Simulation summary

| formula | system | method | remark | result |
|---|---|---|---|---|
| gas-phase electron-impact dissociative ionization SiI + e⁻ → Si⁺ + I + 2e⁻ | - | ωB97M-V//ωB97X-D3(BJ) | not checked against measurements | thermochemical threshold energy at 0 K 10.88 eV |
| the reaction HCN* → CN* + H* on Si-terminated C54-TiSi2(111) | - | harmonic transition-state theory on RPBE//rev-vdW-DF2 | - | log10 of the forward rate constant in s⁻¹ (200 °C) 0.0; log10 of the forward rate constant in s⁻¹ (300 °C) 2.3; log10 of the forward rate constant in s⁻¹ (400 °C) 4.0; log10 of the reaction probability per collision from the gas (300 °C) -8.9 |
| amorphous HfO2 with 6.7 OH/nm² | reaction C4H12NOSi* + H2 → C4H13NOSi + H* at a full inhibitor layer of bis(dimethylamino)dimethylsilane (bound by SiMe2(NMe2)2 + H* → SiC4H12N* + C2H7N; 1.7 per nm²), 1.19 nm² cell, gas at 10 Pa | transition-state theory on optB88-vdW//r2SCAN+rVV10 | r2SCAN+rVV10 missed its lab check on layers' densities and losses; one patch of a glass that a learned potential made | log10 of the net rate per site in s⁻¹, ignoring competing reactions (150 °C) -23.3; log10 of the net rate per site in s⁻¹, ignoring competing reactions (250 °C) -17.2; log10 of the net rate per site in s⁻¹, ignoring competing reactions (350 °C) -13.1; log10 of the net rate per site in s⁻¹, ignoring competing reactions (450 °C) -10.2 |
| dissociation of adsorbed SiH3SiH2SiH2 into adsorbed SiH3SiH2 and SiH2 on the Si-terminated Mo5Si3(110) surface | - | harmonic transition-state theory on optB88-vdW//rev-vdW-DF2 | the same calculation in rev-vdW-DF2 missed its lab check on barriers; a bond is so stretched that an adsorbate may be little more than its pieces | log10 of the forward rate constant in s⁻¹ (200 °C) 8.2; log10 of the forward rate constant in s⁻¹ (300 °C) 9.0; log10 of the forward rate constant in s⁻¹ (400 °C) 9.6 |
| perovskite-phase SrTiO3 with 1 aluminum and 1 tantalum co-substituted for titanium in every 8 formula units | lowest arrangement found, stress-free, space group Pm | PBEsol | not checked against measurements | lowest zone-center optical phonon (40-atom cell, no LO-TO splitting) 51 cm-1; highest zone-center optical phonon (40-atom cell, no LO-TO splitting) 855 cm-1 |
| ZnO (P63mc) with Se on 2.78% of the O sites (1.2×10²¹ cm⁻³) | periodic array of neutral dopants, at the undoped r2SCAN lattice, site symmetry 3m | r2SCAN | not checked against measurements | mean nearest-neighbor distance of Se 2.319 Å; shortest nearest-neighbor distance of Se 2.311 Å; longest nearest-neighbor distance of Se 2.342 Å; displacement of Se from the lattice site 0.06 Å; mean nearest-neighbor distance of the replaced atom in the undoped host 1.973 Å |
| the second transition state in the aqueous cleavage of the Si-Cl bond of SiH(SiH3)2-Cl (a cluster model of silicon after a halogen's etch) by water | 3 further explicit waters, in pure water, associative path; at this point: Si-Cl breaks and H transfer | ωB97M-V/SMD//B3LYP-D4 | - | Si-Cl Wiberg bond order (bond to the leaving group) 0.26; intrinsic atomic orbital charge on the central Si 0.56 e; intrinsic atomic orbital charge on the leaving Cl -0.68 e |
| *CH2CH → *CH2C + *H on the Al/Co-terminated CoAl(110) facet | - | harmonic transition-state theory on r2SCAN+rVV10//rev-vdW-DF2 | the same calculation in rev-vdW-DF2 missed its lab check on barriers; the slab's lower magnetic state isn't used | log10 of the forward rate constant in s⁻¹ (200 °C) 10.4; log10 of the forward rate constant in s⁻¹ (300 °C) 10.9; log10 of the forward rate constant in s⁻¹ (400 °C) 11.3; log10 of the backward rate constant in s⁻¹ (300 °C, per site at unit coverages) 4.0 |
| P at the Cu(111)/TiN(111) coincidence interface with N-terminated TiN | one solute atom per 0.66 nm², matched at 4:3 surface cells, rotated by 30°, TiN strained by -2.4% and -2.4% | PBEsol | the same calculation in r2SCAN missed its lab check; an idealized interface, with no sites tried inside the TiN | Rice-Wang change in the work of separation per solute atom (negative if embrittling) (solute on the Cu fracture surface) -0.54 eV |
| the gas-phase dissociation CHF2CH2⁺ (rearranged) → CHF2 + CH2⁺ | parent molecule: 2,2-difluoroethyl radical | ωB97M-V//ωB97X-D3(BJ) | not checked against measurements | dissociation energy at 0 K 7.24 eV |
| monatomic hydrogen adsorbed on the (0001) facet of Ru after adsorption of ethyl-Cp groups to an areal density of 2.5 nm⁻² | 1.59 nm² cell | optB88-vdW//rev-vdW-DF2 | the same calculation in rev-vdW-DF2 missed its lab check on clean surfaces; the clean surface's cell may differ in width | change in adsorption energy from the clean surface (positive if weaker) 0.08 eV |
| MgCl2(10-14) | reaction Mg* + 2 Cl* + TMEDA(g) → Mg vacancy + MgCl2(TMEDA)(g) (TMEDA = tetramethylethylenediamine) at a top Mg atom (originally bonded to 5 Cl), 1.56 nm² cell | ωB97M-V//r2SCAN+rVV10 | not checked against measurements | overall reaction energy per atom removed 0.99 eV |
| surface reaction Al(C2H5)3(ads) + CuI(ads) → Al(C2H5)3I(ads) + Cu(ads) on Al-terminated θ-CuAl2(001) | - | rev-vdW-DF2 | the surface itself rearranges; further bonds break past the saddle | Cu-I distance in the transition state (breaking bond) 3.01 Å; Al-I distance in the transition state (forming bond) 3.38 Å; magnitude of the transition state's imaginary frequency (rigid slab) 76 cm-1; net Bader charge on the adsorbate in the transition state -2.15 e; zero-point correction to the forward barrier 0.05 eV |
| Hg(NH3)4²⁺ (aq) | tetrahedral, singlet | B3LYP-D4/C-PCM with 12 explicit outer waters | - | mean bond length from Hg to ammonia 2.296 Å; number of hydrogen bonds donated to the outer waters 7; number of hydrogen bonds accepted from the outer waters 0.00 |
| pristine TiN(100) | reaction IMe → C5H7N2* + H* (by C-H scission, on the surface's metal atoms; IMe = 1,3-dimethylimidazol-2-ylidene), 1.16 nm² cell, gas at 10 Pa | transition-state theory on rev-vdW-DF2//r2SCAN+rVV10 | this method missed its lab check on sticking probabilities | Arrhenius activation energy of the reaction from the adsorbed state (250 °C) 1.32 eV; log10 of the rate constant of the reaction from the adsorbed state in s⁻¹ (250 °C) -0.1; log10 of the reverse rate constant in s⁻¹ (250 °C) 2.3; log10 of the reaction probability per collision (250 °C) -5.4 |
| low-cristobalite SiO2(101) (single-silanol coverage: 4.9 nm⁻²) | band of the skeletal bend at C bonded to Mo and O (mixed with the skeletal bend at Mo bonded to five C and O; antisymmetric Mo-C stretch of C bonded to Mo and O; the 4th highest in wavenumber of 4 such; 5 modes per cell) at the reacting site after the step Mo(CO)6 → Mo(CO)5* + CO, 1.6 nm² cell | rev-vdW-DF2 | such values missed their lab check in r2SCAN+rVV10; the product may have lower forms; less sure, as it couples to atoms that were held | harmonic wavenumber (intensity-weighted mean) 367 cm-1 |
| gas-phase reaction BH2(NHtBu) → BH + tBuNH2 | - | transition-state theory on ωB97M-V//PBE0-D3(BJ) | not checked against measurements; the saddle lies below the separated products; the program warned about an electronic state | log10 of the high-pressure rate constant in s⁻¹ (200 °C) -37.1; log10 of the high-pressure rate constant in s⁻¹ (300 °C) -27.5; log10 of the high-pressure rate constant in s⁻¹ (400 °C) -20.8 |
| gaseous AlMe2(OPh)⁻ | doublet, anion of: dimethyl(phenoxo)aluminium | ωB97X-D3(BJ) | - | Hirshfeld charge on the Al atom 0.17 e; Hirshfeld charge on each methyl ligand -0.33 e; Hirshfeld charge on the phenoxo ligand -0.51 e; Hirshfeld spin population on the Al atom 0.74; Hirshfeld spin population on each methyl ligand 0.09; Hirshfeld spin population on the phenoxo ligand 0.09 |
| bare Pt(111) slab | reaction hexyne → C6H9* + H* (by C-H scission; hexyne = 3-hexyne), 1.07 nm² cell, gas at 10 Pa | transition-state theory on rev-vdW-DF2//r2SCAN+rVV10 | this method missed its lab check on sticking probabilities; its electronic state is in doubt | Arrhenius activation energy of the reaction from the adsorbed state (250 °C) 0.76 eV; log10 of the rate constant of the reaction from the adsorbed state in s⁻¹ (250 °C) 5.4; log10 of the reverse rate constant in s⁻¹ (250 °C) 5.6; log10 of the reaction probability per collision (250 °C) 0.0 |
| single Rh atom on freestanding 1H-MoS2 monolayer with an S divacancy formed by removing the top and bottom S atoms of one column | where it lands | r2SCAN+rVV10 | this method missed its lab check | distance from the sheet's mid-plane 1.92 Å |
| free-standing ZrO2 slab (parent phase: polar orthorhombic Pca21, orientation: (111), cation layers: 8) | polar axis c, with 4 H2O taken up on each face and 1 × (H⁺ taken off on the positive face and H⁺ added on the negative face) per 46 Å² cell | r2SCAN+rVV10 | not checked against measurements; some molecules are loosely bound and turn easily; sensitive to the arrangement of H | vacuum level at the polarization's positive face minus that at its negative face 0.96 eV; change in ionisation energy from the bare film (from the bulk band edge, mean of both faces) -1.60 eV |
| CH2⁻ formation by electron attachment to gas-phase CH2Br with loss of a neutral bromine atom | - | ωB97M-V//ωB97X-D3(BJ) | not checked against measurements | thermochemical threshold energy at 0 K 2.70 eV |
| Ta(NH2)I_ad + H_ad → Ta(NH2)_ad + HI_ad on TaN(10-11) (ε phase, N-terminated) | - | harmonic transition-state theory on RPBE//rev-vdW-DF2 | only an estimate, as no saddle converged | log10 of the forward rate constant in s⁻¹ (200 °C, per site at unit coverages) -15.1; log10 of the forward rate constant in s⁻¹ (300 °C, per site at unit coverages) -10.0; log10 of the forward rate constant in s⁻¹ (400 °C, per site at unit coverages) -6.4; log10 of the backward rate constant in s⁻¹ (300 °C, per site at unit coverages) 13.1 |
| the reaction Rh(acac)(CO)2(g) + 6 H2O(g) → Rh(s) + 3 CO2(g) + 4 CO(g) + 19/2 H2(g) | acac: acetylacetonate | rev-vdW-DF2 | this method missed its lab check, putting depositions too far uphill | electronic reaction energy 7.23 eV; reaction free energy with each gas at 1 bar (200 °C) -0.33 eV; reaction free energy with each gas at 1 bar (300 °C) -1.49 eV; reaction free energy with each gas at 1 bar (400 °C) -2.68 eV |